YbZnPb intermetallic, (10-10)-cut slab, ca. 8 Å thick, outermost zinc exchanged for cadmium / PBEsol / mean NN distance: 2.976 angstrom / z_max − z_min of the atomic positions: 7.403 angstrom / separation between a replacement atom and the closest atom in the rest of the thin film: 3.068 angstrom
TiNb2Ru6Al3 intermetallic in Immm, #71, (001) slab, 19.4 Å thick layer / r2SCAN / mean NN distance: 2.609 angstrom / height difference between the highest and lowest nuclei in the film: 17.37 angstrom / shortest nearest-neighbor distance: 2.535 angstrom
tantalum niobium carbide (TaNb3C2) in Pmn2_1, #31, (100) slab, 9.2 Å thick layer / r2SCAN / mean NN distance: 2.128 angstrom / height difference between the highest and lowest nuclei in the film: 7.723 angstrom / shortest nearest-neighbor distance: 2.051 angstrom
LaCoO3 in Pnma, (001) surface, 10.8 Å film / r2SCAN / mean NN distance: 1.984 angstrom / height difference between the highest and lowest nuclei in the film: 10.34 angstrom / shortest nearest-neighbor distance: 1.847 angstrom
scandium cobalt germanide (ScCoGe), (10-10)-cut slab, around 11 Å in thickness, indices relative to the ordered structure's axes, outermost Sc exchanged for Ti / PBEsol / mean NN distance: 2.495 angstrom / z_max − z_min of the atomic positions: 9.636 angstrom / separation between a replacement atom and the closest atom in the rest of the thin film: 2.496 angstrom
Y2ZrZn3 intermetallic in P-3m1, #164, (10-10) slab, 8.4 Å thick layer / r2SCAN / mean NN distance: 2.875 angstrom / height difference between the highest and lowest nuclei in the film: 6.986 angstrom / shortest nearest-neighbor distance: 2.821 angstrom
Ir3Co4 intermetallic in P-1, #2, (010) slab, 10.4 Å thick layer / PBEsol / mean NN distance: 2.469 angstrom / height difference between the highest and lowest nuclei in the film: 9.351 angstrom / shortest nearest-neighbor distance: 2.389 angstrom
Pd8Te, (110) film, about 12 Å thick, with Ni for the outermost Pd / PBEsol / mean NN distance: 2.538 angstrom / z_max − z_min of the atomic positions: 9.062 angstrom / separation between a replacement atom and the closest atom in the rest of the thin film: 2.409 angstrom
Rb2O in R-3m, (11-20) surface, 4.2 Å film / PBEsol / mean NN distance: 2.542 angstrom / height difference between the highest and lowest nuclei in the film: 2.932 angstrom / shortest nearest-neighbor distance: 2.500 angstrom
hafnium ruthenium silicide (HfRu2Si2) in I4/mmm, #139, (100) slab, 8.1 Å thick layer / r2SCAN / mean NN distance: 2.449 angstrom / height difference between the highest and lowest nuclei in the film: 6.239 angstrom / shortest nearest-neighbor distance: 2.308 angstrom
CoNi3Cu3 intermetallic in R3m, #160, (11-20) slab, 3.7 Å thick layer / PBEsol / mean NN distance: 2.354 angstrom / height difference between the highest and lowest nuclei in the film: 2.436 angstrom / shortest nearest-neighbor distance: 2.169 angstrom
rubidium silver mercury selenide (RbAgHgSe2) in C2/m, #12, (010) slab, 8.8 Å thick layer / r2SCAN / mean NN distance: 2.719 angstrom / height difference between the highest and lowest nuclei in the film: 8.529 angstrom / shortest nearest-neighbor distance: 2.453 angstrom
NiCu2Al intermetallic in R3m, #160, (11-20) slab, 6.5 Å thick layer / r2SCAN / mean NN distance: 2.402 angstrom / height difference between the highest and lowest nuclei in the film: 5.669 angstrom / shortest nearest-neighbor distance: 2.312 angstrom
MgHfZrZn intermetallic in P4mm, #99, (110) slab, 8.7 Å thick layer / r2SCAN / mean NN distance: 2.853 angstrom / height difference between the highest and lowest nuclei in the film: 6.642 angstrom / shortest nearest-neighbor distance: 2.756 angstrom
barium palladium germanide (Ba2PdGe) in R3m, #160, (11-20) slab, 6.7 Å thick layer / r2SCAN / mean NN distance: 2.866 angstrom / height difference between the highest and lowest nuclei in the film: 4.736 angstrom / shortest nearest-neighbor distance: 2.493 angstrom
ErCuPb intermetallic in P6_3mc, #186, (10-10) slab, 3.9 Å thick layer / PBEsol / mean NN distance: 2.718 angstrom / height difference between the highest and lowest nuclei in the film: 3.197 angstrom / shortest nearest-neighbor distance: 2.610 angstrom